At the DFT-PBEsol level, TiSiC2 (space group No. 156) (+3% equibiaxial strain in (0001), other strain components zero) (remark: doubtful) shows an effective mass of electrons of 0.84 m₀.
According to DFT-PBEsol, LaAlPAs (space group P3m1) (on the lattice of InAlPAs) (remark: doubtful) has a DOS near E_F (about ±0.2 eV) of 0.137 states/eV per atom.